Simulation summary

With r²SCAN, we obtain for the (33-1) facet of HfZr2O (space group #15) a specific surface energy of 1.99 J m-2.

Calculations on NdAsTe (space group Pnma) with r²SCAN+rVV10 (remark: 4f moments left out) yield a net magnetic moment μ of 0.00 μB per atom.

Calculations on Mn3Cu3Ga2 (space group R3m) with r²SCAN yield a volume per atom of 13.2 Å3/atom.

As measured, FeO (wustite, NaCl type, Fm-3m) has a formation enthalpy of -266.5 kJ/mol, or -1.381 eV/atom (298 K). Calculations on ferrous oxide (space group #15) with r²SCAN+U+rVV10 yield a formation energy from the elements of -1.45 eV/atom.

With RPBE, we obtain for the (100) facet of HfCuAl (space group #38) a H adsorption energy (RPBE) of -0.67 eV, a S adsorption energy (RPBE) of -2.50 eV and a ΔE_H* − ΔE_S* (RPBE) of 1.83 eV.

Calculations on AgIn2AsTe2 (space group I-4m2) with r²SCAN+rVV10 yield a volume per atom of 31.6 Å3/atom.

Calculations on V_Tb⁰ in Tb2Ir2Sn (space group #15) with r²SCAN (remark: 4f moments left out) yield a net magnetic moment of the vacancy supercell relative to the pristine supercell of 0.00 Bohr magnetons.

With r²SCAN+U, we obtain for Al2MoO6 (space group #60) a mass per unit volume of 4.80 g/cm3 and an energy above the convex hull of competing phases of 57 meV per atom.